Simulation summary

compound & space group & case & functional & remark & result \\
\hline
zirconium niobium carbide (Zr₄NbC₄) & I4/m & (001) surface, 9.3 Å thick layer & r2SCAN & - & average nearest-neighbor distance 2.221 Å; separation of the film's two opposite outermost atomic planes 7.102 Å; smallest interatomic separation 2.190 Å \\
magnesium vanadium oxide (MgVO₃) & Cmcm & - & r²SCAN+rVV10 & - & highest spin moment of any atom 0.778 μB \\
Ni₅SbGe₂S₈ & P4̄2m & pair arrangement: intermediate & LDA & doubtful: it includes the strain energy of another functional's geometry & energy change ΔE on forming the pair from isolated defects -0.091 eV \\
yttrium scandium boride (YScB₄) & P6/mmm & Ca on the Y site (Ca_Y), 1 of 9 replaced & rev-vdW-DF2 & - & density of electronic states g(E) within roughly 0.4 eV on either side of the Fermi level 0.312 states/eV per atom \\
Ga-Bi compound Ga₃Bi & P6₃/mmc & (101̄0) surface, 11.4 Å thick layer & PBEsol & doubtful & surface energy σ 0.4 J m⁻² \\
lithium tungsten fluoride (LiWF₆) & Fm3̄m & - & BEEF-vdW & doubtful: the average over energy may be far from the value at the Fermi level itself, and can even change the other way & density of electronic states g(E) within roughly 0.4 eV on either side of the Fermi level 0.983 states/eV per atom \\
Au-Al compound Au₄Al & I4/m & neutral Al antisite on the Au site (Al_Au), 25 atoms per supercell & PBEsol & - & density of electronic states g(E) within roughly 0.4 eV on either side of the Fermi level 0.268 states/eV per atom \\
yttrium indium carbide (Y₆In₂C) & Fm3̄m & (111) surface, 22.4 Å thick layer & PBEsol & - & density of electronic states g(E) within roughly 0.2 eV on either side of the Fermi level 0.747 states/eV per atom \\
vanadium tungsten germanide (V₆WGe) & Amm2 & neutral Ge antisite on the vanadium site (Ge_V) (site 3 of 4), 32 atoms per supercell & PBEsol & - & density of electronic states g(E) within roughly 0.4 eV on either side of the Fermi level 0.972 states/eV per atom \\
In₄NP₃ & Pmm2 & S on the N site (S_N), 1 of 4 replaced & HSE06 & - & calculated largest spacing between adjacent energy levels near the Fermi level 0.318 eV; calculated E_LUMO − E_HOMO 0.000 eV \\
Ti4AgAu5 & Cmmm & - & MACE-MPA-0 (machine-learned potential) & - & bulk elastic modulus 142 GPa \\
In4GeS3 & I4/mmm & - & PET-MAD-S 1.6 (machine-learned potential) & - & bulk elastic modulus 61 GPa \\
ordered Mg₀.₂Cd₀.₈Te & R3m & - & PBEsol+D3 & - & electron band mass 0.07 m0 \\
RuB2 & Pmmn & Nb substituting for Ru, 1 in 8 & PBEsol & - & energy of substitution -0.3 eV \\
ordered SrYAuSe₁.₅S₁.₅ & Pm & - & r2SCAN & doubtful & harmonic mean of the directional hole effective masses 0.721 m0 \\
dititanium carbide & I4₁/amd & Si on the C site (Si_C), 1 of 8 replaced & HSE06 & - & density of electronic states g(E) within roughly 0.4 eV on either side of the Fermi level 0.361 states/eV per atom \\